When cubic HfO2 (space group Fm-3m) is calculated with r²SCAN0, the computed smallest direct gap is 6.566 eV. Experimentally, HfO2 (phase not stated) has a smallest direct gap of 5.9 eV.

When Cs2Cd3N2S (space group P6/mmm, no. 191) is calculated with HSE06@PBE, the computed smallest direct gap is 0.884 eV.